Calculated properties

We ran PBE+U on Na2Fe2Ge2O7 [Ama2] and found that its volume is 14.3 Å³/atom. We ran PET-OMAD-S (machine-learned potential) on Hf2ZrCN2 [Imm2] ((001) plane strained biaxially by +1%) and found that its volume is 12.0 Å³/atom. We ran PBE+D3(BJ) on Ta2N2PI [Pc] and found that its volume is 19.3 Å³/atom. We ran PET-MAD-S 1.6 (machine-learned potential) on In3Ag5S4 [Cm] (remark: doubtful: it relaxed to a cell whose proportions differ from the given one's by over 8%) and found that its volume is 25.8 Å³/atom.